hybrid DFT (HSE06) run on ordered Hg₀.₈Zn₀.₂S [I4̄m2], uniaxial ε_[100] = +1%, ε_⊥ = 0 finished: calculated band gap = 0.73 eV
DFT-PBEsol run on OsCa₂O₆ [P3̄] (remark: doubtful: two programs disagree under PBEsol) finished: mean electronic relative permittivity = 8.425, long-wavelength refractive index (mean over directions) = 2.903
DFT (r2SCAN) run on Al₃CuRu₂ [Amm2] finished: density = 7.114 g/cm³, mean distance to the nearest neighbour = 2.486 Å, lattice constant a = 3.235 Å, lattice constant b = 4.025 Å, lattice constant c = 12.43 Å, mean distance from the Ru site to its 12 nearest neighbours = 2.725 Å
PET-OMat-S+D3(BJ) (machine-learned potential) run on Rb2Zn2OSe2 [C2/m], +2% uniaxial strain along [100] finished: volume = 24.0 Å³ per atom
BEEF-vdW run on VHfSi₂O₇ [C2] finished: net moment = 0.27 μB per atom
DFT-PBEsol run on Lu₃S₂ [R3̄m] (remark: without LO-TO splitting) finished: top optical phonon = 300 cm⁻¹
SOGGA run on CaFr₂H₄ [I4/mmm] finished: mean electron mass = 0.49 electron masses
PET-OMat-S (machine-learned potential) run on CuAuIn [Imma] (remark: without LO-TO splitting) finished: top optical phonon = 209 cm⁻¹
optB86b-vdW run on SnBe₂SiP₄ [I4̄], under biaxial strain of +2% in the (001) plane finished: volume = 18.7 Å³ per atom
hybrid DFT (HSE06) run on Hf₂N₂O [I4/mmm] finished: calculated band gap = 3.02 eV
GFN1-xTB (tight binding) run on Ti₃TaC₂N₂ [P4/mmm] (remark: without LO-TO splitting) finished: top optical phonon = 795 cm⁻¹
HISS run on Cu3Au-type MgPt₃ finished: density of states within about 0.4 eV of the Fermi level = 0.588 states/eV per atom, highest zone-centre vibration of the computed cell = 288.2 cm⁻¹